{"compound": "baddeleyite-type hafnium dioxide", "system": "(Sr_{Hf} + C_{O}) complex, charge -1, spin 1/2, on the O site with 3 Hf at a mean 2.08 Å, about C1 symmetry, nucleus: Hf with 6 O at 2.02 to 2.29 Å and 1 C at 2.25 Å, 2.25 Å from the atom with the most spin", "method": "r2SCAN on HSE06 geometries", "remark": "the isotropic part lacks core polarization", "A_iso(¹⁷⁷Hf) [MHz]": -29.3, "axial part (A∥ − A_iso)/2 of the ¹⁷⁷Hf hyperfine tensor [MHz]": 0.96}